Computed values

- InP (F-43m) with Si on 3.7% of the In sites (7.3×10²⁰ cm⁻³), periodic array of neutral dopants, at the undoped r2SCAN+rVV10 lattice, no spin-orbit coupling: LAK on r²SCAN geometries (remark: the same calculation in HSE06 missed its lab check) calculated shift in band-gap energy when the undoped host is given as many electrons, balanced by a uniform positive background charge -0.006 eV
- Sn-substituted InGaZnO4 (R3m, 25% of the Ga sublattice, 3.1×10²¹ cm⁻³), non-SOC calculation, crystal with distinct Ga and Zn layers, ordered array of charge-neutral dopants, undoped lattice constants from r2SCAN: TASK on r²SCAN geometries (remark: the same calculation in HSE06 missed its lab check) calculated shift in band-gap energy when the undoped host is given as many electrons, balanced by a uniform positive background charge -0.074 eV, absorption-edge upshift ΔE (undoped host + jellium, same electron concentration n) 1.866 eV, optical mass of the pristine host at the same free-electron density with compensating jellium 0.649 mₑ, unscreened ω_p of the jellium-compensated pristine host at equal electron concentration 2.55 eV
- antimony-doped 3C-SiC (F-43m) with [Sb_Si] = 7.6×10²⁰ cm⁻³ (1.56% of that sublattice), neutral dopants in a periodic supercell, undoped r2SCAN lattice parameters, without SOC: r²SCAN (remark: the same calculation in HSE06 missed its lab check) calculated shift in band-gap energy when the undoped host is given as many electrons, balanced by a uniform positive background charge -0.006 eV, optical mass of the pristine host at the same free-electron density with compensating jellium 0.343 mₑ, unscreened ω_p of the jellium-compensated pristine host at equal electron concentration 1.74 eV
- B-substituted Si3Ge (P-4m2, 6.25% of Ge atoms replaced, dopant density 7.5×10²⁰ cm⁻³), chemically ordered alloy, periodic neutral impurities, r2SCAN lattice of the undoped host, spin-orbit coupling neglected: r²SCAN (remark: the same calculation in HSE06 missed its lab check) calculated host band gap change from the same number of free holes alone (jellium countercharge, no dopant atoms) 0.016 eV, optical effective mass of the undoped host with the same number of holes in a jellium background 0.345 mₑ, unscreened plasma energy of the pristine host with as many holes and a uniform compensating background charge 1.74 eV
- InGaZnO4 (R3m) with W on 11.1% of the Zn sites (1.4×10²¹ cm⁻³), crystal with Ga and Zn in separate layers, periodic array of neutral dopants, at the undoped r2SCAN lattice, site symmetry m, no spin-orbit coupling: LAK on r²SCAN geometries (remark: the same calculation in HSE06 missed its lab check) calculated shift in band-gap energy when the undoped host is given as many electrons, balanced by a uniform positive background charge 0.043 eV, absorption-edge upshift ΔE (undoped host + jellium, same electron concentration n) 1.903 eV, optical mass of the pristine host at the same free-electron density with compensating jellium 0.622 mₑ, unscreened ω_p of the jellium-compensated pristine host at equal electron concentration 2.46 eV
- Ge-substituted InGaZnO4 (R3m, 11.1% of the In sublattice, 1.4×10²¹ cm⁻³), non-SOC calculation, crystal with distinct Ga and Zn layers, ordered array of charge-neutral dopants, undoped lattice constants from r2SCAN: r²SCAN (remark: the same calculation in HSE06 missed its lab check) calculated shift in band-gap energy when the undoped host is given as many electrons, balanced by a uniform positive background charge -0.002 eV, absorption-edge upshift ΔE (undoped host + jellium, same electron concentration n) 1.355 eV, optical mass of the pristine host at the same free-electron density with compensating jellium 0.465 mₑ, unscreened ω_p of the jellium-compensated pristine host at equal electron concentration 2.01 eV
- hexagonal GaN (P63mc) in which Sn substitutes for 2.08% of the Ga (dopant concentration 9.2×10²⁰ cm⁻³), neutral dopants in a periodic supercell, undoped r2SCAN lattice parameters, without SOC: LAK on r²SCAN geometries (remark: the same calculation in HSE06 missed its lab check) calculated shift in band-gap energy when the undoped host is given as many electrons, balanced by a uniform positive background charge -0.016 eV, absorption-edge upshift ΔE (undoped host + jellium, same electron concentration n) 1.277 eV, optical mass of the pristine host at the same free-electron density with compensating jellium 0.419 mₑ, unscreened ω_p of the jellium-compensated pristine host at equal electron concentration 1.74 eV
- 4H-SiC (P63mc) with Sb on 2.78% of the Si sites (1.3×10²¹ cm⁻³), periodic array of neutral dopants, site beside 4 C (quasi-cubic), at the undoped r2SCAN lattice, site symmetry 3m, no spin-orbit coupling: LAK on r²SCAN geometries (remark: the same calculation in HSE06 missed its lab check; another form is close in energy, and other methods may prefer it) calculated shift in band-gap energy when the undoped host is given as many electrons, balanced by a uniform positive background charge -0.034 eV, optical mass of the pristine host at the same free-electron density with compensating jellium 0.454 mₑ, unscreened ω_p of the jellium-compensated pristine host at equal electron concentration 2.02 eV
- Si-doped In2O3 (Ia-3, 9.5×10²⁰ cm⁻³, 3.12% of In sites substituted), neutral impurity under periodic boundary conditions, site surrounded by 6 O, site-symmetry group -3, cell held at the undoped r2SCAN lattice, without spin-orbit coupling: HSE06 on r²SCAN geometries (remark: this method missed its lab check; another form is close in energy, and other methods may prefer it) calculated shift in band-gap energy when the undoped host is given as many electrons, balanced by a uniform positive background charge -0.108 eV, absorption-edge upshift ΔE (undoped host + jellium, same electron concentration n) 1.134 eV, optical mass of the pristine host at the same free-electron density with compensating jellium 0.368 mₑ, unscreened ω_p of the jellium-compensated pristine host at equal electron concentration 1.89 eV
- β-Ga2O3 (space group C2/m) doped with 1.6×10²¹ cm⁻³ F (2.78% substitution on the O sublattice), r2SCAN cell dimensions of the dopant-free crystal, periodic neutral dopants, site 3-fold coordinated by Ga (1 of these tetrahedral), local point group m, spin-orbit effects excluded: HSE06 on r²SCAN geometries (remark: this method missed its lab check; another form is close in energy, and other methods may prefer it) calculated shift in band-gap energy when the undoped host is given as many electrons, balanced by a uniform positive background charge -0.168 eV, absorption-edge upshift ΔE (undoped host + jellium, same electron concentration n) 1.290 eV, optical mass of the pristine host at the same free-electron density with compensating jellium 0.450 mₑ, unscreened ω_p of the jellium-compensated pristine host at equal electron concentration 2.20 eV
- β-Ga2O3 (C2/m) with Cl on 5.56% of the O sites (3.2×10²¹ cm⁻³), periodic array of neutral dopants, site beside 3 Ga (1 of them tetrahedral), at the undoped r2SCAN lattice, no spin-orbit coupling: HSE06 on r²SCAN geometries (remark: this method missed its lab check) calculated shift in band-gap energy when the undoped host is given as many electrons, balanced by a uniform positive background charge -0.297 eV, absorption-edge upshift ΔE (undoped host + jellium, same electron concentration n) 1.768 eV, optical mass of the pristine host at the same free-electron density with compensating jellium 0.539 mₑ, unscreened ω_p of the jellium-compensated pristine host at equal electron concentration 2.85 eV
- InAs (F-43m) with Mg on 3.7% of the In sites (6.6×10²⁰ cm⁻³), periodic array of neutral dopants, at the undoped r2SCAN+rVV10 lattice, no spin-orbit coupling: HSE06 on r²SCAN geometries (remark: this method missed its lab check) calculated host band gap change from the same number of free holes alone (jellium countercharge, no dopant atoms) -0.012 eV, optical band gap widening (undoped host, same hole concentration, jellium background) 0.408 eV, optical effective mass of the undoped host with the same number of holes in a jellium background 0.455 mₑ, unscreened plasma energy of the pristine host with as many holes and a uniform compensating background charge 1.41 eV
- InP (F-43m) with Te on 3.7% of the P sites (7.3×10²⁰ cm⁻³), periodic array of neutral dopants, at the undoped r2SCAN+rVV10 lattice, no spin-orbit coupling: r²SCAN (remark: the same calculation in HSE06 missed its lab check) calculated shift in band-gap energy when the undoped host is given as many electrons, balanced by a uniform positive background charge -0.011 eV
- ZnO (P63mc) with Nb on 6.25% of the Zn sites (2.6×10²¹ cm⁻³), periodic array of neutral dopants, at the undoped r2SCAN lattice, no spin-orbit coupling: TASK on r²SCAN geometries (remark: the same calculation in HSE06 missed its lab check) calculated shift in band-gap energy when the undoped host is given as many electrons, balanced by a uniform positive background charge -0.145 eV, absorption-edge upshift ΔE (undoped host + jellium, same electron concentration n) 1.833 eV, optical mass of the pristine host at the same free-electron density with compensating jellium 0.556 mₑ, unscreened ω_p of the jellium-compensated pristine host at equal electron concentration 2.56 eV
- InAs (F-43m) with Ge on 6.25% of the As sites (1.1×10²¹ cm⁻³), periodic array of neutral dopants, at the undoped r2SCAN+rVV10 lattice, no spin-orbit coupling: r²SCAN (remark: the same calculation in HSE06 missed its lab check) calculated host band gap change from the same number of free holes alone (jellium countercharge, no dopant atoms) 0.021 eV, optical band gap widening (undoped host, same hole concentration, jellium background) 0.573 eV, optical effective mass of the undoped host with the same number of holes in a jellium background 0.504 mₑ, unscreened plasma energy of the pristine host with as many holes and a uniform compensating background charge 1.74 eV
- 3C-SiC crystal (F-43m) with 1.5×10²¹ arsenic atoms per cubic centimeter incorporated on 3.12% of its carbon sites, neutral dopants in a periodic supercell, undoped r2SCAN lattice parameters, without SOC: r²SCAN (remark: the same calculation in HSE06 missed its lab check) calculated shift in band-gap energy when the undoped host is given as many electrons, balanced by a uniform positive background charge -0.013 eV, optical mass of the pristine host at the same free-electron density with compensating jellium 0.371 mₑ, unscreened ω_p of the jellium-compensated pristine host at equal electron concentration 2.37 eV